First-principles data

formula & symmetry & system & functional & remark & result \\
\hline
dimethylaminosilane on a clean tungsten (110) surface & - & adsorbed as the whole molecule, 0.88 per square nanometre & r2SCAN+rVV10 & - & shortest Si-W bond length between adsorbate and surface 2.54 angstrom; shortest N-W bond length between adsorbate and surface 2.29 angstrom; shortest H-W bond length between adsorbate and surface 1.81 angstrom; largest Δr(Si–H) upon adsorption 0.236 angstrom; largest Δr(Si–N) upon adsorption 0.132 angstrom; largest Δr(C–N) upon adsorption 0.027 angstrom \\
layered hexagonal (held flat) Al0.67Sc0.33N with Mg on 2.08% of the cation sites and O on 2.08% of the anion sites & - & stress-free, one quasi-random Al31Sc16MgN47O cell & r2SCAN+rVV10 & - & effective coordination number of N 4.6; mean bond length at N sites 2.015 angstrom; effective coordination number of O 4.1; mean bond length at O sites 2.032 angstrom \\
α-cristobalite SiO$_2$(101) terminated by 4.9 non-geminal single silanol groups per nm² & - & reaction O-SiMe3* + Hf(NEtMe)4 → O-Hf(NEtMe)3* + SiMe3(NEtMe) (inhibitor's displacement; following O-H* + SiMe3(NMe2) → O-SiMe3* + HNMe2; the grafted Si is bonded to one O of the surface), lateral cell area of 1.63 nm² & HSE06-D3(BJ)//r2SCAN+rVV10 & not checked against measurements; a higher saddle may lie on the way; other bonds change too & reverse reaction barrier relative to the adsorbed product state 2.14 eV \\
V7Al45 & C2/m & - & rev-vdW-DF2 & - & maximum phonon frequency without LO-TO splitting 444 1/cm; zero-point energy 0.044 eV per atom; vibrational contribution to the molar entropy at 298 K, per mole of formula units 1295.2 J/(mol K) \\